First-principles data

Crystal; Symmetry; experiment; Method; Lowest direct quasiparticle bandgap at the evGW₀ level [eV]
SeSiSr4Te; No. 24; -; evGW0 from r²SCAN; 1.74
KSiSrTe3; No. 12; -; evGW0 from r²SCAN; 3.75
Cs4F9NaO3SnW; No. 11; -; evGW0 from r²SCAN; 7.28
rutile F2Zn; -; band gap = 7.0 eV; evGW0 from r²SCAN; 8.68
BaIn2S4Se2Si; No. 144; -; evGW0 from r²SCAN; 3.59
Li6CdGe3Te2Se4S4; C2; -; evGW0 from r²SCAN; 3.52
perovskite YGaO3; Pnma; -; evGW0 from r²SCAN; 6.67
IO6Zn3; No. 146; -; evGW0 from r²SCAN; 3.75
Al5C3N; No. 194; -; evGW0 from r²SCAN; 3.50
La6YBiO12; R-3; -; evGW0 from r²SCAN; 5.23
GeMg18S13Se6; No. 1; -; evGW0 from r²SCAN; 3.97
moissanite-6H (CSi); -; CSi (3C, F-43m): smallest direct gap = 6.0 eV (298 K); evGW0 from r²SCAN; 4.58
famatinite As4Ga3In; -; In0.25Ga0.75As (alloy, F-43m): band gap = 1.18 eV (film, strained on GaAs, optical measurement); evGW0 from r²SCAN; 1.19
Al2MgO24Si10; No. 1; -; evGW0 from r²SCAN; 8.57
N2S4O2; P-1; -; evGW0 from r²SCAN; 4.83
MgGa2GeP4; I-42m; -; evGW0 from r²SCAN; 2.45
In6O12W; No. 148; -; evGW0 from r²SCAN; 4.08
Al6C6Ca2Sr; No. 164; -; evGW0 from r²SCAN; 2.21
CaZn2P2; P-3m1; -; evGW0 from r²SCAN; 2.15
SnSiO3; R-3; -; evGW0 from r²SCAN; 5.39
Al2C2Ca; No. 164; -; evGW0 from r²SCAN; 3.08
AgAlO5Y2; No. 187; -; evGW0 from r²SCAN; 5.49
chalcopyrite BeN2Si; No. 122; -; evGW0 from r²SCAN; 5.89
Be2SSe; No. 122; -; evGW0 from r²SCAN; 4.61